Simulation summary

AlTeS3 [P2_1/c] | r²SCAN+rVV10 | principal component of the electric field gradient at the aluminum site 1.14 ×10²¹ V/m² | Al-site field-gradient asymmetry parameter 0.53 | Al quadrupolar coupling constant CQ (absolute value) 4.03 MHz | highest NQR transition frequency for Al 1.15 MHz | principal component of the electric field gradient at the tellurium site -32.3 ×10²¹ V/m² | Te-site field-gradient asymmetry parameter 0.74
calcium palladium silicide Ca2Pd4Si3 [Cmce] | r²SCAN | V/N 17.0 Å³/atom